We ran TM on α-Sn (uniaxially strained by +1.6% along [001], zero transverse strain) and found that its electronic DOS in a window of about ±0.2 eV centered on the Fermi energy is 0.044 states/eV per atom, its strain energy is 0.901 meV atom⁻¹ and its uniaxial stress (+ tensile, − compressive) is 1.009 GPa. We ran TM on HfZrCu (I4mm) and found that its electronic DOS in a window of about ±0.2 eV centered on the Fermi energy is 0.553 states/eV per atom and its average electron speed at the Fermi level is 3.684 10⁵ m/s. When ordered Nb0.5Ta0.5 (Cmmm) is calculated with HSE, the electronic DOS in a window of about ±0.2 eV centered on the Fermi energy is 1.186 states/eV per atom and the average electron speed at the Fermi level is 6.135 10⁵ m/s. We ran rVV10 on C40 VSi2 (P6222) and found that its electronic DOS in a window of about ±0.2 eV centered on the Fermi energy is 0.593 states/eV per atom. We ran HISS on ZrSnS2Te2 (P3m1) (+1.5% uniaxial strain along [11-20]) and found that its electronic DOS in a window of about ±0.2 eV centered on the Fermi energy is 0.135 states/eV per atom. When PdSe2F (C2221) (+2% uniaxial strain parallel to [100]) is calculated with r2SCAN+rVV10, the electronic DOS in a window of about ±0.2 eV centered on the Fermi energy is 0.484 states/eV per atom, the strain energy is 0.885 meV atom⁻¹ and the uniaxial stress (+ tensile, − compressive) is 0.781 GPa. We ran LDA on Ta4W2Ru3 (P-3m1) and found that its electronic DOS in a window of about ±0.2 eV centered on the Fermi energy is 0.932 states/eV per atom. When PtSi2 (Fm-3m) is calculated with rMS-RPBEl, the electronic DOS in a window of about ±0.2 eV centered on the Fermi energy is 0.252 states/eV per atom. We ran MS2 on GaAgNi2 (I4/mmm) and found that its electronic DOS in a window of about ±0.2 eV centered on the Fermi energy is 0.363 states/eV per atom and its average electron speed at the Fermi level is 6.524 10⁵ m/s. We ran r²SCAN on NaCl-type GaTe (strained +2.25% in shear between [001] and [110]) and found that its electronic DOS in a window of about ±0.2 eV centered on the Fermi energy is 0.397 states/eV per atom, its average electron speed at the Fermi level is 11.32 10⁵ m/s, its strain energy is 0.753 meV atom⁻¹ and its σ_shear is 0.515 GPa. We ran WC on AlW (P4/nmm) and found that its electronic DOS in a window of about ±0.2 eV centered on the Fermi energy is 0.474 states/eV per atom and its average electron speed at the Fermi level is 4.576 10⁵ m/s. When GaZn2Sc3 (P-3m1) (+1.6% equibiaxial strain in (0001)) is calculated with HSEsol+SOC, the electronic DOS in a window of about ±0.2 eV centered on the Fermi energy is 0.511 states/eV per atom, the strain energy is 6.515 meV atom⁻¹ and the average of the two in-plane principal stresses (tension taken as positive) is 3.342 GPa. We ran GGA-PBEsol on Hg5S2SeTe2 (C2/m) (on the lattice of Sn5S2SeTe2) and found that its electronic DOS in a window of about ±0.2 eV centered on the Fermi energy is 0.399 states/eV per atom. We ran LDA on SnGe2 (P-3m1) (-0.5% equibiaxial strain in (0001)) and found that its electronic DOS in a window of about ±0.2 eV centered on the Fermi energy is 0.035 states/eV per atom, its strain energy is 0.560 meV atom⁻¹ and its average of the two in-plane principal stresses (tension taken as positive) is -0.720 GPa. When RhIrLa (Imma) is calculated with OFR2, the electronic DOS in a window of about ±0.2 eV centered on the Fermi energy is 0.546 states/eV per atom. When Sn3IrLa (I4mm) is calculated with vdW-DF-cx, the electronic DOS in a window of about ±0.2 eV centered on the Fermi energy is 0.349 states/eV per atom. We ran HSE on AlPt4Ti (Cmmm) (+2% equibiaxial strain in (001)) and found that its electronic DOS in a window of about ±0.2 eV centered on the Fermi energy is 0.340 states/eV per atom, its strain energy is 7.247 meV atom⁻¹ and its average of the two in-plane principal stresses (tension taken as positive) is 3.521 GPa. When B4N2AsP (Pm) (at 4.5 GPa) is calculated with mTASK, the electronic DOS in a window of about ±0.2 eV centered on the Fermi energy is 0.013 states/eV per atom. We ran LDA on CuRuTi2 (Fm-3m) and found that its electronic DOS in a window of about ±0.2 eV centered on the Fermi energy is 0.792 states/eV per atom and its average electron speed at the Fermi level is 3.259 10⁵ m/s. We ran r²SCAN on Ir2LaSiAs (I4mm) and found that its electronic DOS in a window of about ±0.2 eV centered on the Fermi energy is 0.350 states/eV per atom, its direction-averaged Drude plasma frequency is 3.639 eV, its in-plane Drude plasma frequency is 3.153 eV, its Drude plasma energy ħω_p along the c axis is 4.454 eV, its bulk resistivity × MFP, directional mean is 19.84 10⁻¹⁶ Ω m² and its in-plane ρ_0 × λ (⊥ c) is 23.32 10⁻¹⁶ Ω m². We ran MS-B86bl on Zr2As (I4/mmm) (on the lattice of Ti2As) and found that its electronic DOS in a window of about ±0.2 eV centered on the Fermi energy is 0.462 states/eV per atom. When PbPtCd2Sr (I4mm) is calculated with r2SCAN+SOC, the electronic DOS in a window of about ±0.2 eV centered on the Fermi energy is 0.519 states/eV per atom. We ran r²SCAN on LiCu2Si (Fm-3m) (at 15 GPa) and found that its electronic DOS in a window of about ±0.2 eV centered on the Fermi energy is 0.197 states/eV per atom and its average electron speed at the Fermi level is 11.51 10⁵ m/s. We ran AM05 on Pd2VNb (P4/mmm) (constrained to the TaNbPd2 lattice) and found that its electronic DOS in a window of about ±0.2 eV centered on the Fermi energy is 0.976 states/eV per atom and its average electron speed at the Fermi level is 3.706 10⁵ m/s.